Computed values

Crystal & Symmetry & Theory & Enthalpy of formation [eV/atom] \\
\hline
CaSnPbTe$_{3}$ & Imm2, no. 44 & PBEsol & -0.76 \\